Calculated properties

| formula | symmetry | system | theory | remark | result |
|---|---|---|---|---|---|
| Hf2RuPd | Fm-3m, #225 | - | PET-OMAD-S (machine-learned potential) | - | Hill shear modulus 37.09 GPa; modulus of elasticity (Hill average) 103.8 GPa; elastic constant C11 197.7 GPa; elastic constant C12 161.1 GPa; elastic constant C44 59.37 GPa; Voigt-Reuss-Hill Poisson ratio ν_VRH 0.400 |
| Sr8RuPt3 | Pm-3m, #221 | - | LDA | - | density of electronic states g(E) within roughly 0.4 eV on either side of the Fermi level 0.704 states/eV per atom |
| Pd3In | Pm-3m, #221 | -1.6% uniaxial strain along [110] | PBEsol | - | atomic volume 15.6 Å3/atom |
| HfNbSi2C4 | P3m1, #156 | - | WC | - | formation enthalpy -0.02 eV atom⁻¹ |
| ordered PbS0.5Se0.25Te0.25 | Cm, #8 | - | optB88-vdW | doubtful: it relaxed to a cell whose proportions differ from the given one's by over 8% | m_e* 0.45 mₑ |
| CaScCu2Al2 | P-3m1 | - | SevenNet-0 (machine-learned potential) | - | frequency of the lowest Γ-point optical mode (negative values denote imaginary frequencies) 97.99 1/cm |
| K2RbBiF6 | R3, #146 | +1% biaxial strain in the (11-20) plane | r²SCAN | - | E_strain 0.380 meV per atom; average in-plane normal stress (+ tensile, − compressive) 0.296 GPa |
| RbBa2O6At | R-3 | - | PBEsol | without LO-TO splitting | highest optical phonon frequency at Γ 633 1/cm |
| Ti3Co2Cu | P4/mmm, #123 | +3% biaxial strain in the (001) plane, other dimensions held | r²SCAN | doubtful; without LO-TO splitting | highest optical phonon frequency at Γ 271 1/cm |
| ordered Ga0.75Al0.25P0.75Sb0.25 | Amm2, #38 | - | HSE06 | without LO-TO splitting | highest optical phonon frequency at Γ 398 1/cm |
| Rb3In2I5 | C2/m, #12 | - | HSE06 | - | atomic volume 48.4 Å3/atom |
| ordered CdSi0.5Ge0.5P0.5Sb0.5As | P1, #1 | - | PBEsol | - | aggregate shear-wave velocity V_S 2.373 km/s; Debye temperature from elastic constants 270.0 K |
| BaYAgS3 | Cmcm, #63 | - | LDA | without LO-TO splitting | highest optical phonon frequency at Γ 298 1/cm |
| DyWO4 | Cmmm, #65 | - | r²SCAN | - | formation enthalpy -2.81 eV atom⁻¹ |
| Cs2CaO2 | P-3m1, #164 | - | PET-OMat-S+D3(BJ) (machine-learned potential) | - | atomic volume 23.5 Å3/atom |
| SnTe | P42/mmc | - | LDA | doubtful | mean magnitude of the group velocity on the Fermi surface 5.860 10⁵ m/s |
| YClBr2 | C2/m, #12 | - | HSE06+D3 | - | unit-cell edge length a 7.156 angstrom; lattice constant b 12.05 angstrom; unit-cell parameter c 6.941 angstrom; mass density 3.341 g/cm³; mean nearest-neighbour distance 2.717 angstrom; lattice parameter β (conventional cell) 109.2 deg |
| BaAs2Sb | C2/m, #12 | - | MACE-MPA-0 (machine-learned potential) | without LO-TO splitting | highest optical phonon frequency at Γ 192 1/cm |
| Zn2SnSe4 | I-4 | - | PBEsol | - | Debye temperature from elastic constants 230.5 K |
| LiZrRuP | F-43m, #216 | - | r²SCAN | - | formation enthalpy -0.71 eV atom⁻¹ |
| Mg2CdTi3Ru3Ir3 | Imm2, #44 | - | optB88-vdW | - | density of electronic states g(E) within roughly 0.4 eV on either side of the Fermi level 0.711 states/eV per atom |
| In2STe2 | I4_1md, #109 | - | r²SCAN | - | atomic volume 41.1 Å3/atom |
| ordered TaSe0.75S1.25 | Cm, #8 | - | rVV10 | - | atomic volume 21.1 Å3/atom |
| ordered In0.5Al0.5Ag3 | P4/mmm, #123 | - | r²SCAN+D3(BJ) | - | formation enthalpy -0.03 eV atom⁻¹ |
| InSn | P6_3/mmc, #194 | - | PBEsol | - | formation enthalpy 0.07 eV atom⁻¹ |
| SbSeS | Cm, #8 | - | HSE06+D3(BJ) | doubtful: the cell and its end members may not have kept one structure | E_mix (ref. SbSe2 and SbS2, both C2/m) 9.748 meV per atom |
| LT-TiPtGe | - | -1% uniaxial strain along [001] | LDA | - | theoretical minimum direct band gap 1.733 eV |
| ordered In0.875Al0.125P | F-43m, #216 | on the lattice of In7AlAs8 | PBEsol | - | theoretical energy band gap 0.25 eV |
| Hf6NiSb2 | P-62m, #189 | - | PBEsol | - | theoretical energy band gap 0.00 eV |
| PtAu | P6_3/mmc, #194 | - | HSE06 | doubtful: it includes the strain energy of another functional's geometry | energy relative to the CuPt-type phase 12.63 meV per atom |
| Ti3TaN | Pm-3m, #221 | - | r²SCAN+SOC | - | density of electronic states g(E) within roughly 0.2 eV on either side of the Fermi level 0.521 states/eV per atom |
| ordered Al0.5In0.5Se2 | C2/m, #12 | - | PET-OMat-S+D3(BJ) (machine-learned potential) | doubtful: the cell and its end members may not have kept one structure | E_mix (ref. InSe2 and AlSe2, both C2/m) 22.23 meV per atom |